Simulation summary

YLa3Ba4Te8 in R-3m, rhombohedral, strontium incorporated on the barium sublattice (Sr(Ba)) (site 1 of 2), sublattice concentration 1/8
functional: mBEEF
density of states within about 0.4 eV of the Fermi level: 0.622 states/eV per atom

LaZnSi in I41md, neutral H interstitial, 30-atom cell
functional: HSE06
density of states within about 0.4 eV of the Fermi level: 0.436 states/eV per atom

CoPTe in Pmn21, (100) surface, 9.0 Å film
functional: r²SCAN
surface energy: 1.1 J/m2

In3NiRh2Mg3 (10-10) surface in P-62m, hexagonal, d_slab = 6.5 Å
functional: r²SCAN
surface energy: 1.3 J/m2